Calculated properties

Ce3BC3 in P4/mmm, no. 123; DFT-PBEsol; phonon-limited temperature coefficient of resistivity α (300 K) 0.43 % per K
Sc2OsAg in Fm-3m; DFT-PBEsol; phonon-limited temperature coefficient of resistivity α (300 K) 0.37 % per K
ScPt5Al2 in I4/mmm, no. 139; DFT-PBEsol; phonon-limited temperature coefficient of resistivity α (300 K) 0.35 % per K
MgAl2Si2 in P-3m1, no. 164; DFT-PBEsol; phonon-limited temperature coefficient of resistivity α (300 K) 0.37 % per K
Zr2CdN in P63/mmc, no. 194; DFT-PBEsol; phonon-limited temperature coefficient of resistivity α (300 K) 0.39 % per K
LaOs2Si2 in I4/mmm, no. 139; DFT-PBEsol; phonon-limited temperature coefficient of resistivity α (300 K) 0.37 % per K